When LaFeGe3 (space group I4mm) (-0.75% biaxial strain in the (001) plane) is calculated with r2SCAN meta-GGA, the electronic density of states near the Fermi level (within about 0.2 eV) is 0.474 states/eV per atom, the strain energy per atom is 1.319 meV/atom and the average of the two in-plane principal stresses (tension taken as positive) is -1.543 GPa.

When orthorhombic Zn4ScCa (space group Pmmm) (+1% biaxial strain in the (001) plane) is calculated with DFT (PBEsol), the electronic density of states near the Fermi level (within about 0.2 eV) is 0.586 states/eV per atom, the strain energy per atom is 1.442 meV/atom and the average of the two in-plane principal stresses (tension taken as positive) is 1.263 GPa.

When Sc3TiAu4 (space group P4/mmm) is calculated with AM05, the electronic density of states near the Fermi level (within about 0.2 eV) is 0.916 states/eV per atom, the spin polarisation in the vicinity of the Fermi level is 9.74 % and the maximum atom-resolved spin moment is 0.743 Bohr magnetons.

When A15 IrMo3 (+2% uniaxial strain along [111]) is calculated with TPSS, the electronic density of states near the Fermi level (within about 0.2 eV) is 1.155 states/eV per atom.

We ran TM on rutile-type tungsten(IV) oxide (+1% biaxial strain in the (100) plane, other dimensions held) and found that its electronic density of states near the Fermi level (within about 0.2 eV) is 0.267 states/eV per atom, its strain energy per atom is 4.014 meV/atom and its average of the two in-plane principal stresses (tension taken as positive) is 6.189 GPa.

We ran TPSS on Ca2PtPd (space group Fm-3m) and found that its electronic density of states near the Fermi level (within about 0.2 eV) is 0.258 states/eV per atom and its average band velocity magnitude at E_F is 5.492 10⁵ m/s.

When rhombohedral TeSe3 (space group R-3c) is calculated with TM (remark: doubtful), the electronic density of states near the Fermi level (within about 0.2 eV) is 0.440 states/eV per atom.

When tetragonal ZnCuPd2 (space group P4mm) is calculated with r2SCAN+rVV10 (remark: doubtful: it relaxed to a cell whose proportions differ from the given one's by over 8%), the electronic density of states near the Fermi level (within about 0.2 eV) is 0.340 states/eV per atom and the average band velocity magnitude at E_F is 6.726 10⁵ m/s.

We ran r2SCAN+D3(BJ) on tetragonal Ga2ZnMgBa (space group I-4m2) (+2% uniaxial strain along [110]) and found that its electronic density of states near the Fermi level (within about 0.2 eV) is 0.415 states/eV per atom, its strain energy per atom is 2.128 meV/atom and its σ_uniaxial (tensile > 0) is 1.415 GPa.

We ran vdW-DF3-opt1 on Sn2S2SeTe (space group P3m1) and found that its electronic density of states near the Fermi level (within about 0.2 eV) is 0.289 states/eV per atom.

When rhombohedral ordered NaGaS1.5Se0.5 (space group R3m) is calculated with vdW-DF3-opt2, the electronic density of states near the Fermi level (within about 0.2 eV) is 0.692 states/eV per atom.

When cubic SnCuAuMg (space group F-43m) is calculated with HSE03, the electronic density of states near the Fermi level (within about 0.2 eV) is 0.258 states/eV per atom and the average band velocity magnitude at E_F is 10.01 10⁵ m/s.

We ran HSE06 hybrid DFT on orthorhombic SnIn3AgAu (space group Pmm2) (at 1.5 GPa) and found that its electronic density of states near the Fermi level (within about 0.2 eV) is 0.278 states/eV per atom.

We ran HSE06 hybrid DFT on MoZr2Se3Te3 (space group Cm) (remark: not the ground state) and found that its electronic density of states near the Fermi level (within about 0.2 eV) is 0.255 states/eV per atom, its spin polarisation in the vicinity of the Fermi level is 47.76 % and its maximum atom-resolved spin moment is 2.080 Bohr magnetons.

We ran HSE06 hybrid DFT on Al5N2P2As (space group R3m) (-1% uniaxial strain along [1-100]) and found that its electronic density of states near the Fermi level (within about 0.2 eV) is 0.017 states/eV per atom, its strain energy per atom is 0.656 meV/atom and its σ_uniaxial (tensile > 0) is -1.320 GPa.

When trigonal BiIrLaO6 (space group P312) is calculated with DFT (PBEsol), the electronic density of states near the Fermi level (within about 0.2 eV) is 0.546 states/eV per atom, the spin polarisation in the vicinity of the Fermi level is -39.90 % and the maximum atom-resolved spin moment is 0.433 Bohr magnetons.